First-principles data

Nb2V2B3 (space group C2/m) by MACE-MPA-0 (machine-learned potential) => Voigt–Reuss–Hill shear modulus 104.4 GPa, aggregate Young's modulus Y (VRH) 266.4 GPa, isotropic Poisson ratio (VRH) 0.276, polycrystalline longitudinal elastic wave velocity vl 7.365 km/s, aggregate shear-wave velocity VS 4.098 km/s, Debye characteristic temperature from elastic data 589.9 K
Ag2MgCl2Br2 (space group Cmmm, no. 65) by SevenNet-0+D3(BJ) (machine-learned potential) => Voigt–Reuss–Hill shear modulus 6.94 GPa, aggregate Young's modulus Y (VRH) 19.37 GPa, isotropic Poisson ratio (VRH) 0.396, polycrystalline longitudinal elastic wave velocity vl 2.974 km/s, aggregate shear-wave velocity VS 1.234 km/s, Debye characteristic temperature from elastic data 143.1 K
SrCaAg2O4 (space group C2/c) by SevenNet-0+D3(BJ) (machine-learned potential) => Voigt–Reuss–Hill shear modulus 35.31 GPa, aggregate Young's modulus Y (VRH) 93.27 GPa, maximum zone-centre vibrational frequency of the computational cell 466.7 cm-1, ΔE vs. P-1 order 1.612 meV atom⁻¹, isotropic Poisson ratio (VRH) 0.321, polycrystalline longitudinal elastic wave velocity vl 4.756 km/s
CoTeBr (space group P21/m, no. 11), with the lattice vectors of CoTeI by rev-vdW-DF2 => Voigt–Reuss–Hill shear modulus 13.40 GPa, aggregate Young's modulus Y (VRH) 31.30 GPa, isotropic Poisson ratio (VRH) 0.168
In3PAsSb (space group P3m1, no. 156) by DFT (PBEsol) => Voigt–Reuss–Hill shear modulus 23.93 GPa, aggregate Young's modulus Y (VRH) 62.34 GPa, elastic stiffness constant C11 87.79 GPa, elastic stiffness constant C12 37.49 GPa, elastic stiffness constant C13 30.78 GPa, elastic stiffness constant C33 99.78 GPa
Ca6NAsBi2 (space group Fm-3m, no. 225) by MACE-MPA-0 (machine-learned potential) => Voigt–Reuss–Hill shear modulus 24.95 GPa, aggregate Young's modulus Y (VRH) 63.98 GPa, elastic stiffness constant C11 86.39 GPa, elastic stiffness constant C12 30.27 GPa, elastic stiffness constant C44 23.06 GPa, isotropic Poisson ratio (VRH) 0.282
MnS (space group P63/mmc) by CHGNet 0.3.0 (machine-learned potential) (remark: not the ground state; doubtful: it relaxed to a cell whose proportions differ from the given one's by over 8%) => Voigt–Reuss–Hill shear modulus 33.83 GPa, aggregate Young's modulus Y (VRH) 94.45 GPa, elastic stiffness constant C11 196.3 GPa, elastic stiffness constant C12 125.3 GPa, elastic stiffness constant C13 129.5 GPa, elastic stiffness constant C33 201.6 GPa
C6H9AlF3NO (space group P21/c, no. 14) by r2SCAN+D3(BJ) => Voigt–Reuss–Hill shear modulus 6.68 GPa, aggregate Young's modulus Y (VRH) 17.15 GPa, isotropic Poisson ratio (VRH) 0.284
Ta-Nb-Ni compound Ta3Nb2Ni (space group Cmmm, no. 65) by MACE-MPA-0 (machine-learned potential) => Voigt–Reuss–Hill shear modulus 55.18 GPa, aggregate Young's modulus Y (VRH) 151.4 GPa, isotropic Poisson ratio (VRH) 0.372, polycrystalline longitudinal elastic wave velocity vl 4.600 km/s, aggregate shear-wave velocity VS 2.075 km/s, Debye characteristic temperature from elastic data 270.9 K
Cd5Be2Se2Te5 (space group R3m, no. 160) by SevenNet-l3i5+D3(BJ) (machine-learned potential) => Voigt–Reuss–Hill shear modulus 8.57 GPa, aggregate Young's modulus Y (VRH) 24.14 GPa, elastic stiffness constant C11 51.86 GPa, elastic stiffness constant C12 42.61 GPa, elastic stiffness constant C13 31.43 GPa, elastic stiffness constant C33 86.28 GPa
magnesium tantalum oxide (Mg2Ta2O7) (space group Fd-3m, no. 227) by DFT (r2SCAN) => Voigt–Reuss–Hill shear modulus 95.79 GPa, aggregate Young's modulus Y (VRH) 237.7 GPa, elastic stiffness constant C11 293.1 GPa, elastic stiffness constant C12 82.59 GPa, elastic stiffness constant C44 89.96 GPa
yttrium scandium indium nitride (YSc4InN6) (space group P3m1, no. 156) by MACE-MPA-0 (machine-learned potential) => Voigt–Reuss–Hill shear modulus 128.9 GPa, aggregate Young's modulus Y (VRH) 312.3 GPa, elastic stiffness constant C11 372.1 GPa, elastic stiffness constant C12 98.90 GPa, elastic stiffness constant C13 83.15 GPa, elastic stiffness constant C33 351.1 GPa
Co-Pd compound CoPd7 (space group Fm-3m, no. 225) by SevenNet-0 (machine-learned potential) => Voigt–Reuss–Hill shear modulus 46.87 GPa, aggregate Young's modulus Y (VRH) 128.7 GPa, elastic stiffness constant C11 197.0 GPa, elastic stiffness constant C12 153.6 GPa, elastic stiffness constant C44 78.02 GPa, isotropic Poisson ratio (VRH) 0.372
Cu2SnBi (space group P3m1) by PET-OMat-S (machine-learned potential) => Voigt–Reuss–Hill shear modulus 23.87 GPa, aggregate Young's modulus Y (VRH) 64.16 GPa, maximum zone-centre vibrational frequency of the computational cell 217.3 cm-1, relative energy vs. the P-3m1 ordering with 50% heteroatomic pairs -1.161 meV atom⁻¹, isotropic Poisson ratio (VRH) 0.344, polycrystalline longitudinal elastic wave velocity vl 3.307 km/s
manganese tin selenide (Mn2SnSe4) (space group I-42m, no. 121) by DFT (r2SCAN) => Voigt–Reuss–Hill shear modulus 13.60 GPa, aggregate Young's modulus Y (VRH) 35.10 GPa, max. atomic spin moment ms 4.351 μ_B, isotropic Poisson ratio (VRH) 0.290, polycrystalline longitudinal elastic wave velocity vl 3.132 km/s
Ni3Si (space group Pm-3m) by MACE-MPA-0 (machine-learned potential) => Voigt–Reuss–Hill shear modulus 96.77 GPa, aggregate Young's modulus Y (VRH) 251.7 GPa, elastic stiffness constant C11 292.1 GPa, elastic stiffness constant C12 169.1 GPa, elastic stiffness constant C44 131.2 GPa, isotropic Poisson ratio (VRH) 0.300; vs expt.: Young's modulus = 139.3 GPa
niobium zirconium tungsten carbide (NbZrW2C4) (space group P-1, no. 2) by MACE-MPA-0 (machine-learned potential) => Voigt–Reuss–Hill shear modulus 162.9 GPa, aggregate Young's modulus Y (VRH) 423.3 GPa, maximum zone-centre vibrational frequency of the computational cell 665.1 cm-1, ΔE vs. P2/m order 29.39 meV atom⁻¹, isotropic Poisson ratio (VRH) 0.299, polycrystalline longitudinal elastic wave velocity vl 7.163 km/s
yttrium scandium gallium oxide (Y3ScGa4O12) (space group Pm, no. 6) by MACE-MPA-0 (machine-learned potential) => Voigt–Reuss–Hill shear modulus 78.17 GPa, aggregate Young's modulus Y (VRH) 204.6 GPa, isotropic Poisson ratio (VRH) 0.309, polycrystalline longitudinal elastic wave velocity vl 6.963 km/s, aggregate shear-wave velocity VS 3.660 km/s, Debye characteristic temperature from elastic data 545.7 K
Bi2SbTe3 (space group P-3m1, no. 164) by PET-OMat-S+D3(BJ) (machine-learned potential) => Voigt–Reuss–Hill shear modulus 16.50 GPa, aggregate Young's modulus Y (VRH) 42.96 GPa, elastic stiffness constant C11 60.79 GPa, elastic stiffness constant C12 21.69 GPa, elastic stiffness constant C13 29.55 GPa, elastic stiffness constant C33 43.18 GPa
double perovskite barium magnesium tungstate by DFT (r2SCAN) => Voigt–Reuss–Hill shear modulus 82.72 GPa, aggregate Young's modulus Y (VRH) 206.5 GPa, isotropic Poisson ratio (VRH) 0.248, polycrystalline longitudinal elastic wave velocity vl 5.860 km/s, aggregate shear-wave velocity VS 3.391 km/s
La2BiSbO4Te2 (space group Amm2) by DFT (PBEsol) => Voigt–Reuss–Hill shear modulus 34.75 GPa, aggregate Young's modulus Y (VRH) 89.99 GPa, isotropic Poisson ratio (VRH) 0.295, polycrystalline longitudinal elastic wave velocity vl 3.950 km/s, aggregate shear-wave velocity VS 2.131 km/s
cerium manganese iron germanide (CeMnFeGe2) (space group I-4m2, no. 119) by MACE-MPA-0 (machine-learned potential) => Voigt–Reuss–Hill shear modulus 49.31 GPa, aggregate Young's modulus Y (VRH) 125.6 GPa, elastic stiffness constant C11 141.0 GPa, elastic stiffness constant C12 60.57 GPa, elastic stiffness constant C13 75.06 GPa, elastic stiffness constant C33 126.8 GPa
potassium gold cadmium selenide (KAuCdSe2) (space group P2/c, no. 13) by PET-MAD-S 1.6 (machine-learned potential) => Voigt–Reuss–Hill shear modulus 8.82 GPa, aggregate Young's modulus Y (VRH) 23.27 GPa, isotropic Poisson ratio (VRH) 0.320, polycrystalline longitudinal elastic wave velocity vl 2.389 km/s, aggregate shear-wave velocity VS 1.229 km/s, Debye characteristic temperature from elastic data 133.7 K
cerium silver gold silicide (Ce2AgAuSi2) (space group P3m1, no. 156) by MACE-MPA-0 (machine-learned potential) => Voigt–Reuss–Hill shear modulus 38.01 GPa, aggregate Young's modulus Y (VRH) 96.37 GPa, elastic stiffness constant C11 148.5 GPa, elastic stiffness constant C12 49.88 GPa, elastic stiffness constant C13 49.70 GPa, elastic stiffness constant C33 70.32 GPa